Simulation summary

AgPd(SO<sub>4</sub>)<sub>2</sub> [#12] was studied in r2SCAN, where its Néel temperature T<sub>N</sub> equals 8.6 K, its molecular-field ordering temperature equals 14 K, its Curie–Weiss temperature equals -20 K, its spin-wave bandwidth equals 8.9 meV, its largest spin-wave velocity equals 5.2 km/s and its spin-wave velocity along the slowest direction equals 2.4 km/s.
Mg<sub>3</sub>CuAu<sub>2</sub> [#65] was studied in r2SCAN, where its volume equals 17 Å3/atom.
Within r2SCAN+rVV10, TlAg2RuCl6 [R-3] is found to have a calculated band gap of 0.4 eV.
Within r2SCAN, MgPt6Zn5 [Immm] (remark: metallic, and in good metals electrons carry most of the heat) is found to have a Pugh ratio (K/G) of 2.62, a speed of longitudinal sound waves of 4.37 km/s, a sound velocity v<sub>T</sub> (shear mode) of 2.20 km/s, an average speed of sound of 2.47 km/s, a characteristic Debye temperature Θ of 302 K and a minimum lattice thermal conductivity of 0.83 W/(m K).
RbNa7Co2O6 [C2/m] was studied in r2SCAN+U, where its total magnetic moment per atom equals 0.0 μ_B/atom.
Sr<sub>2</sub>AuP [#225] was studied in r2SCAN+rVV10, where its hull distance equals 61 meV atom⁻¹, its energy of cohesion equals 3.85 eV atom⁻¹, its crystallographic density D<sub>x</sub> equals 6.43 g/cm^3 and its formation energy with SOC equals -1.014 eV atom⁻¹.
Ba<sub>2</sub>SrNpS<sub>6</sub> [#14] was studied in r2SCAN+rVV10, where its hull distance equals 98 meV atom⁻¹, its energy of cohesion equals 4.97 eV atom⁻¹, its crystallographic density D<sub>x</sub> equals 4.63 g/cm^3 and its formation energy with SOC equals -2.010 eV atom⁻¹.
TlInGa2I8 [I-4m2] was studied in r2SCAN+rVV10, where its formation energy per atom equals -0.6 eV atom⁻¹.
Y6As2Te3Se [C2/m] was studied in r2SCAN+rVV10, where its reflection dip wavelength λ<sub>dip</sub> equals 630 nm and its R at the reflectance dip equals 19 %.
Within r2SCAN, BaNiC<sub>2</sub> [#38] is found to have a Pugh ratio (K/G) of 1.64, a speed of longitudinal sound waves of 5.45 km/s, a sound velocity v<sub>T</sub> (shear mode) of 3.16 km/s, an average speed of sound of 3.51 km/s, a characteristic Debye temperature Θ of 417 K and a minimum lattice thermal conductivity of 1.0 W/(m K).
Within r2SCAN, TaCo4Au [F-43m] is found to have a volume of 13 Å3/atom.
Within r2SCAN+rVV10, IrTeSe4 [C2/m] is found to have an ε″ (interband, 3 eV) of 16 and an ε″ (interband, 5 eV) of 7.1.
Within r2SCAN, Cs<sub>3</sub>Ta(O<sub>2</sub>)<sub>4</sub> (cesium tetraperoxotantalate) [#121] is found to have a pressure derivative of the band gap of 75.9 meV/GPa, a calculated dE_g/d ln V of -2.27 eV, a calculated volume deformation potential of the minimum direct band gap of -2.46 eV and a hydrostatic bulk modulus of 29.9 GPa.
Within r2SCAN, Ca<sub>2</sub>Si<sub>8</sub>PoO<sub>20</sub> [#97] is found to have a hull distance of 16 meV atom⁻¹, an energy of cohesion of 6.14 eV atom⁻¹, a crystallographic density D<sub>x</sub> of 3.41 g/cm^3 and a formation energy with SOC of -2.873 eV atom⁻¹.
Within r2SCAN, Sc<sub>2</sub>Mg<sub>3</sub> [#123] is found to have a normalized volume derivative of the magnetic moment, (V/M)(dM/dV) of 0.79 and a hydrostatic bulk modulus of 48.7 GPa.
Within r2SCAN+U, MgTi<sub>2</sub>(PO<sub>4</sub>)<sub>3</sub> [#167] is found to have an incompressibility of 136 GPa.
Within r2SCAN+rVV10, LaGaI<sub>4</sub> [#12] is found to have an EFG V<sub>zz</sub> (La) of -8.32 ×10²¹ V/m², a η<sub>Q</sub>(La) of 0.31, an absolute value of the nuclear quadrupole coupling constant of lanthanum of 41.4 MHz, a maximum lanthanum nuclear quadrupole resonance (NQR) frequency of 8.79 MHz, an EFG V<sub>zz</sub> (Ga) of 1.60 ×10²¹ V/m² and a η<sub>Q</sub>(Ga) of 0.21.
LaCu<sub>4</sub>Ge<sub>2</sub> [#65] was studied in r2SCAN, where its calculated band gap equals 0.0 eV.
Within r2SCAN, CaSn [#63] is found to have an elastic constant C<sub>11</sub> of 78.3 GPa, an elastic constant C<sub>12</sub> of 19.5 GPa, an elastic constant C<sub>13</sub> of 22.3 GPa, an elastic constant C<sub>22</sub> of 81.8 GPa, an elastic constant C<sub>23</sub> of 24.2 GPa and an elastic constant C<sub>33</sub> of 84.7 GPa.
Within r2SCAN, CaEu2UN4 [I4/mmm] is found to have a N(E<sub>F</sub>) including spin-orbit coupling of 1.30 per eV per atom.
Ba<sub>2</sub>Co<sub>2</sub>F<sub>11</sub> [#145] was studied in r2SCAN+U, where its incompressibility equals 15 GPa.
Within r2SCAN+U shifted to the HSE06 gap, MgNiCoF<sub>6</sub> [#163] is found to have a refractive index in the long-wavelength limit of 1.50, an ion-clamped dielectric constant of 2.26, an index of refraction at 589 nm of 1.51, a zero-frequency electronic birefringence Δn(0) of 0.025, a birefringence at a wavelength of 589 nm of 0.026 and a ν<sub>d</sub> of 75.
Ge2ClF4 [P1] was studied in r2SCAN, where its volume equals 19 Å3/atom.
Within r2SCAN+rVV10, CsEuS<sub>2</sub> [#166] is found to have a color coordinate L* of 43, a colour parameter a* of 0.00, a b* value of -6 and a colour coordinate C* (CIELAB) of 6.